Simulation summary

Ta$_2$TiMoS$_8$ (space group Pmm2, #25), +1% biaxial strain in the (010) plane / optB88-vdW / atomic volume 19.5 A^3/atom
HfSnO$_4$ (space group Cmmm, #65), -1% uniaxial strain along [001] / GGA-PBE / energy difference ΔE with respect to the unstrained lattice 1.393 meV atom⁻¹ / uniaxial normal stress (compression negative) -3.403 GPa
CoNiRh$_4$S$_8$ (space group F-43m, #216) / r²SCAN (remark: doubtful) / calculated band-gap energy 0.00 eV
LiAuCu (space group Imma, #74) / DFT-LDA / enthalpy of formation -0.18 eV per atom
ZnIn2TiN4 (space group P-6m2) / PET-OMat-S (machine-learned potential) / lowest optical phonon frequency at Γ (imaginary shown as negative) 74.20 cm⁻¹
LuYTa$_2$O$_8$ (space group C2, #5), on the lattice of ScYTa2O8 / MACE-MPA-0 (machine-learned potential) (remark: without LO-TO splitting) / highest phonon wavenumber at q = 0 (without LO–TO splitting) 804 cm⁻¹
Ta$_3$VO$_{10}$ (space group Pm, #6) / PET-MAD-S 1.6 (machine-learned potential) (remark: without LO-TO splitting) / highest phonon wavenumber at q = 0 (without LO–TO splitting) 983 cm⁻¹
SnC (space group P6$_3$mc, #186), +1.5% uniaxial strain along [1-100] / GGA-PBEsol / strain averaged over the two transverse directions -0.313 %
Al$_2$O$_3$ (space group R3m, #160) / r²SCAN / calculated lowest direct bandgap 4.792 eV [measured: Al2O3 (sapphire, R-3c): band gap = 8.86 eV (perpendicular orientation)]
ZrHf$_3$O$_8$ (space group C222, #21) / GGA-PBEsol / d$_{max}$ from O to its first coordination shell 2.142 Å
NdLaBr$_4$, two-dimensional (2D) nanosheet / HSEsol (remark: doubtful: this k-mesh is coarse for a metal) / vacuum work function 3.76 eV
BeGeS3 (space group R3m) / DFT-LDA / atomic volume 17.5 A^3/atom